Calculated properties

Ca1 Cd1 P2 Sr1 (Cmc2_1) / r²SCAN+rVV10 / 4d orbital population per Cd atom (occupied states): 10 / Cd 4d-band center vs. VBM (occupied states): -8.66 eV / 3p orbital population per P atom (occupied states): 4.8 / P 3p-band center vs. VBM (occupied states): -1.79 eV
triplite-type Co2(PO4)F (C2/c) / r²SCAN+U / 3d orbital population per Co atom (occupied states): 7.2 / Co 3d-band center vs. VBM (occupied states): -2.44 eV / 3p orbital population per P atom (occupied states): 1.0 / P 3p-band center vs. VBM (occupied states): -5.96 eV / 2p orbital population per O atom (occupied states): 5.1 / O 2p-band center vs. VBM (occupied states): -3.77 eV
Y2GaSe (Cmcm) / r²SCAN / 4d orbital population per Y atom (occupied states): 2.0 / barycentre of the filled part of the Y 4d band referenced to the Fermi energy: -2.55 eV / 4s orbital population per Ga atom (occupied states): 1.1 / barycentre of the filled part of the Ga 4s band referenced to the Fermi energy: -6.22 eV / 4p orbital population per Ga atom (occupied states): 2.4 / barycentre of the filled part of the Ga 4p band referenced to the Fermi energy: -1.87 eV
C12H14CdCl2N2 (P2_1/c) / r²SCAN+rVV10 / 2p orbital population per N atom (occupied states): 3.5 / N 2p-band center vs. VBM (occupied states): -3.70 eV / 1s orbital population per H atom (occupied states): 0.7 / H 1s-band center vs. VBM (occupied states): -5.06 eV / 4d orbital population per Cd atom (occupied states): 10 / Cd 4d-band center vs. VBM (occupied states): -6.19 eV
C10H20MnO12 (P-1) / r²SCAN+U+rVV10 / 3d orbital population per Mn atom (occupied states): 5.2 / Mn 3d-band center vs. VBM (occupied states): -2.23 eV / 1s orbital population per H atom (occupied states): 0.5 / H 1s-band center vs. VBM (occupied states): -7.23 eV / 2p orbital population per C atom (occupied states): 2.5 / C 2p-band center vs. VBM (occupied states): -5.69 eV
CrTi3Se6 (R-3) / r²SCAN / 3d orbital population per Cr atom (occupied states): 4.8 / barycentre of the filled part of the Cr 3d band referenced to the Fermi energy: -2.41 eV / 3d orbital population per Ti atom (occupied states): 2.8 / barycentre of the filled part of the Ti 3d band referenced to the Fermi energy: -2.85 eV / 4p orbital population per Se atom (occupied states): 4.6 / barycentre of the filled part of the Se 4p band referenced to the Fermi energy: -3.74 eV
Cs3Tb3PuS8 (R-3m) / r²SCAN+rVV10 / 5p orbital population per Cs atom (occupied states): 6.0 / Cs 5p-band center vs. VBM (occupied states): -8.12 eV / 5d orbital population per Tb atom (occupied states): 1.8 / 6d orbital population per Pu atom (occupied states): 2.4 / 5f orbital population per Pu atom (occupied states): 5.0 / Pu 5f-band center vs. VBM (occupied states): -1.23 eV
La4Sb2AsN2 (C2/m) / r²SCAN+rVV10 / 2p orbital population per N atom (occupied states): 3.8 / barycentre of the filled part of the N 2p band referenced to the Fermi energy: -1.80 eV